{"compound": "ScIn2AlO6", "space_group": "No. 146", "method": "DFT (r2SCAN)", "rms displacement at 298 K (O, c) [Å]": 0.074, "rms displacement at 298 K (O, perpendicular to c) [Å]": 0.068}
{"compound": "ScNbCo2Bi2", "space_group": "No. 31", "method": "DFT (r2SCAN)", "rms displacement at 298 K (Co, a) [Å]": 0.070, "rms displacement at 298 K (Co, b) [Å]": 0.069, "rms displacement at 298 K (Co, c) [Å]": 0.069, "rms displacement at 298 K (Bi, a) [Å]": 0.067, "rms displacement at 298 K (Bi, b) [Å]": 0.067, "rms displacement at 298 K (Bi, c) [Å]": 0.066}